Simulation summary

2H-MoSSe, substitutional I impurity at the S site, +1.5% biaxial strain in the (0001) plane, 1/8 doping | rev-vdW-DF2 | energy of substitution 2.11 eV
HfSnS2Se2 [Pm], sheet, 1 layer | PBE+D3(BJ) | computed band gap 0.00 eV